First-principles data

When MoZrGe₄ (space group P4/mmm) is calculated with anisotropic Eliashberg theory in r²SCAN, the anisotropic Eliashberg T_c (r2SCAN) is 2.9 K.

We ran r²SCAN on the (114) surface of BePdSe2 (space group P42/mmc) and found that its ionization energy is 5.88 eV.